| formula | case | functional | remark | estimated residual outward kinetic energy of MgF after escape, for a recoil energy of 14.01 eV [eV] | estimated residual outward kinetic energy of MgF after escape, for a recoil energy of 15.72 eV [eV] |
|---|---|---|---|---|---|
| fluorinated MgO(111), with 13.1 bridging F per nm² | recoil ejection of MgF from the surface, kick along the outward normal to the group MgF as a whole with ligands that it shared with its neighbours, which has 3 Mg-O, 2 Mg-F and 2 F-Mg bonds to the surface and whose Mg lies 0.96 Å below the highest atom, 0.91 nm² cell at 0 K | r2SCAN molecular dynamics | not checked against measurements | 0.20 | 2.62 |